Compound; System; Method; Average DOS within approximately ±0.2 eV of the Fermi level [states/eV per atom]
NbS2; ultrathin sheet, using the NbSe2 cell parameters; PBEsol; 1.006